Calculated properties

## HgCdAsI (Pna2_1), wavelength: 355, thickness: 2000, diameter: 80, bias: 5, gap: HSE06, bands: semilocal
a photodiode's simulation (drift-diffusion, with HSE06's gap and AMSET on r2SCAN's bands) results
photodiode cut-off frequency: 3.87 GHz
quantum efficiency at a wavelength of 355 nm: 100 %
bandwidth-efficiency product (BEP): 3.87 GHz
photocurrent density at saturation: 229.1 A/cm²

## Mg4RhPt (I422), spin-orbit: if heavy
the Boltzmann equation for a metal (r2SCAN, scaled by Ziman's formula, with PBEsol's spin-orbit correction) results
phonon contribution to the resistivity at 77 K from Ziman's formula with the r2SCAN functional and any spin-orbit coupling (SOC) correction: 1.02 μΩ-cm

## Sc10Ti4N15 (C2/m)
r2SCAN results
shear modulus: 161 GPa
Young's modulus (Y): 386 GPa

## Po2Te (P-3m1)
r2SCAN results
transport spin polarization (negative if minority spins dominate): 0.00 %
smallest principal value of the plasma frequency tensor: 7.22 eV
largest principal plasma frequency: 7.58 eV
resistivity–mean free path product: 12.3 10⁻¹⁶ Ω m²
ρλ along the best axis: 11.4 10⁻¹⁶ Ω m²
ρ × λ (worst-case axis): 12.8 10⁻¹⁶ Ω m²

## RhIrS3 (Pca21)
r2SCAN+rVV10 results
formation energy from the elements: -0.6 eV atom⁻¹

## CaRh2As2 (I4/mmm)
revTPSS results
magnetic moment: 0.0 μ_B/atom

## PrNbO4 (C2/c)
HSE06 results
remark: 4f levels left out
theoretical bandgap energy: 5.4 eV

## Ga2Al5 (P-3m1)
r2SCAN results
magnetic moment: 0.0 μ_B/atom

## MgCd2PI3 (Pm)
ensemble Monte Carlo (on r2SCAN's valleys corrected by HSE06) results
average electron transit velocity for the first 50 nm traveled in a 100 kV/cm field: 1.83 10⁷ cm/s
electron vd (100 kV/cm): 0.91 10⁷ cm/s

## SrCuB3As (I4/mmm)
r2SCAN results
formation energy from the elements: -0.5 eV atom⁻¹

## Sc2MgB6 (Pbam)
r2SCAN results
bulk modulus B: 177 GPa

## LaRhAs (I4_1md)
r2SCAN results
ρ: 7.96 g/cm³
energy relative to competing phases: -1 meV/atom
cohesive energy: 5.37 eV atom⁻¹
density of states at the Fermi level: 0.50 per eV per atom